First-principles data

Au₃Zn (P-6m2, no. 187), Cd_Zn center, 1/9 substitution; r2SCAN+D4+SOC (remark: doubtful: it includes the strain energy of another functional's geometry); ΔE_sub 0.34 eV
CoPt₃ (Pm-3m, no. 221), vanadium incorporated on the Co sublattice, 1/8 substitution; r²SCAN (remark: doubtful: it includes the strain energy of another functional's geometry); ΔE_sub -1.65 eV
Ge₂SiN₄ (R3m, no. 160), Ga_Si center (4-fold site), 1/4 substitution; SevenNet-0 (machine-learned potential); ΔE_sub 1.82 eV
CaYAuGe (F-43m, no. 216), Al_Ge center, 1/8 substitution; optB88-vdW (remark: doubtful: it includes the strain energy of another functional's geometry); ΔE_sub 0.61 eV